- α-quartz SiO2 (space group P3221), complex of silicon-site magnesium and silicon-site phosphorus, M_tot = 0 μ_B at q = +1, M_tot = 1 μ_B at q = 0, metastable state at q = 0: r²SCAN (remark: it has rearranged away from the named sites; the spin is unsure; one charge would lose its carrier to a band; such energies were too low in their lab check) vertical optical emission energy, conduction band to defect, charge +1 before capture 1.29 eV, optical ionization energy (vertical) for hole detrapping from charge +1 5.31 eV
- cation-codoped polar orthorhombic HfO2 containing Ba (3.12% of cation sites) and Mo (3.12% of cation sites), zero external stress, single Hf30BaMoO64 SQS cell, concerted ferroelectric switching by O migration across the cation layers via Pbcm: r2SCAN+rVV10 (remark: not checked against measurements) polarization reversal barrier 147.0 meV per formula unit, energy difference between the reversed and initial states at fixed dopant positions 1.8 meV per formula unit, half the switched polarization along c 68.0 μC cm⁻²
- Mo(110) with no preadsorbed species, band of the Ti-Cl stretch of Cl bonded to Mo and Ti (one mode per cell) at the reacting site before the step TiCl3* → TiCl2* + Cl* (earlier: TiCl4 dissociates at its bond to Cl), cell covering 1.1 square nanometres: GGA-PBEsol (remark: not checked against measurements) IR intensity per cell with the field normal to the surface 2.7 km/mol
- sixth transition state in the aqueous cleavage of the Si-N bond of Si(NH2)2(OH)-N(SiH3)2 (a cluster model of silicon nitride) by HF with HCl, 3 further explicit waters, etchant at 1 mol/L, its parts already together, associative path; at this point: Si-N breaks: ωB97M-V/SMD//B3LYP-D4 Wiberg bond index (WBI) for the Si-N bond to the departing group 0.14, IAO atomic charge at the Si centre 1.85 e, net atomic charge of the leaving N from IAO population analysis -1.15 e
- a single C adatom on monolayer WS2: GGA-PBEsol (remark: not checked against measurements) adatom binding energy relative to the free atom (negative = bound) -2.120 eV
- amorphous In-Ga oxide (In:Ga = 2:1), In atom (bonded to 6 O; 3.40 Å from the defect) at interstitial H (charge -1; as H on metal; nearest metals Ga at 1.5 Å, In at 2.5 Å, Ga at 2.6 Å, Ga at 3.1 Å and In at 3.4 Å): LAK on r2SCAN geometries (remark: such values missed their lab check, which had only other elements; a learned potential made the glass; usually not the lowest form at this charge; includes a lasting rearrangement of the glass; the sign means little, as η is near 1) QCC C_Q for In-115 230 MHz
- γ-InSe, interstitial manganese: DD-RSH-CAM (remark: a lower state may be missing; less sure for a partly filled d or f shell; this method missed its lab check) (2+/0) CTL above the VBM 1.28 eV, (2+/0) CTL below the CBM 0.17 eV
- (OH + H)/Si(100)-(2×1) with one pair on every dimer and all pairs oriented alike along the row, band of the Hf-O stretch of O bonded to Hf and Si (mixed with the motion of the slab's own bonds; Si-O stretch of O bonded to Hf and Si; one mode per cell) at the reacting site before the step O-H* + O-HfCl3* → (O)2HfCl2* + HCl (earlier: HfCl4 binds at O-H and loses Cl as HCl), cell covering 1.2 square nanometres: r2SCAN+rVV10 harmonic normal-mode frequency 494 cm⁻¹, ν̃_harm with H replaced by ²H 494 cm⁻¹
- hexagonal Ru (space group P63/mmc), substitutional-interstitial Si-H pair (Si on the Ru site), cell with 96 lattice sites, defect–defect distance 4.46 Å, 1 bridging host atom, H 6-fold coordinated to Ru: r²SCAN (remark: not checked against measurements) E_bind (> 0 attractive, < 0 repulsive) 0.006 eV
- isolated Ta adatom on strained Ni(111) (in-plane ε_xx = ε_yy = −1.5%): RPBE distance to the closest Ni atom at the transition state for the easiest surface hop 2.24 angstrom, adatom z coordinate at the saddle point of the easiest hop, with the clean surface's topmost atom at z = 0 1.71 angstrom, Bader charge at the saddle point of the lowest-barrier hop 0.83 e, abs(m_s) of the adatom from Hirshfeld partitioning, saddle point of the lowest-barrier hop 0.27 μB
- pristine (0001) surface of hexagonal La2O3, ordered monolayer of the thiol C8H18S (R-SH → RS* + H*, R = octyl, H* on a surface anion), 2.99 molecules/nm², 2 per cell: BEEF-vdW on rev-vdW-DF2 geometries (remark: not checked against measurements; includes a rearrangement of the surface) reaction energy per molecule relative to the uncoated surface and gas-phase molecules (negative = favorable) -1.33 eV
- amorphous In-Ga-Zn-O (In:Ga:Zn = 1:3:6), O atom (bonded to 1 Ga and 3 Zn; 3.19 Å from the defect) at an O vacancy (charge +2; the missing O was bonded to 1 Ga and 2 Zn; nearest metals Zn at 1.8 Å, Ga at 2.4 Å, Zn at 2.5 Å, Zn at 2.7 Å and Ga at 2.8 Å): r²SCAN (remark: such values missed their lab check; a learned potential made the glass; includes a lasting rearrangement of the glass) C_Q(¹⁷O) -2.69 MHz, electric-field-gradient (EFG) asymmetry η 0.30
- gaseous Nb(NtBu)F2, name: (tert-butylimido)difluoroniobium: G0W0@ωB97X-D3(BJ)//ωB97X-D3(BJ) (remark: not checked against measurements) binding energy of occupied level 7 counted down from the HOMO, degenerate levels counted once 14.1 eV, binding energy of occupied level 8 counted down from the HOMO, degenerate levels counted once 14.3 eV, binding energy of occupied level 9 counted down from the HOMO, degenerate levels counted once 14.5 eV, binding energy of occupied level 10 counted down from the HOMO, degenerate levels counted once 14.8 eV, binding energy of occupied level 11 counted down from the HOMO, degenerate levels counted once 15.3 eV, binding energy of occupied level 12 counted down from the HOMO, degenerate levels counted once 15.4 eV
- AlAs (aluminum arsenide), complex of arsenic-site carbon and the arsenic vacancy, charge +2, Cs symmetry, local vibrational mode: the 4th highest of 8, mostly of atoms other than the defect's C: r²SCAN (remark: the structure may be metastable in r2SCAN; may lie within the host's longitudinal optical band) fractional contribution to the kinetic energy of the mode from one aluminum atom located 1.95 Å from the defect carbon 0.22, fractional contribution to the kinetic energy of the mode from one aluminum atom located 2.04 Å from the defect carbon 0.19, mode kinetic energy fraction on Al at 2.03 Å from the defect C atom (higher value of 2 such neighbors) 0.18, mode kinetic energy fraction on Al at 2.03 Å from the defect C atom (lower value of 2 such neighbors) 0.18
- the reaction AlH2F* → AlHF* + H* on Al-terminated D023-ZrAl3(110): RPBE//rev-vdW-DF2 (remark: this method puts whole depositions too far uphill) Δ_rE for separately adsorbed species 0.12 eV
- breakdown of W(CH3)Cl5 already adsorbed on tungsten (110) into WCl5* and CH3*: rev-vdW-DF2 (remark: this method missed its lab check; the path may rise further; the barrier may be far too high, as the path may not begin at the reactant's lowest pose; only an estimate, as no saddle converged) E_a from the adsorbed reactant 0.36 eV